* step in which adsorbed CH3CH(C)NCHCNCCH2 and adsorbed O react to give adsorbed CH3CH(C)NCHCNCCH and adsorbed OH on Ni(111): harmonic transition-state theory on RPBE//rev-vdW-DF2 log₁₀(k_1/s⁻¹), forward step, per site with θ = 1 for each adsorbed reactant, T = 200 °C 4.2, log₁₀(k_1/s⁻¹), forward step, per site with θ = 1 for each adsorbed reactant, T = 300 °C 5.9, log₁₀(k_1/s⁻¹), forward step, per site with θ = 1 for each adsorbed reactant, T = 400 °C 7.0, log10 of the site-normalized backward rate constant in s⁻¹ at unit coverages, 300 °C 5.4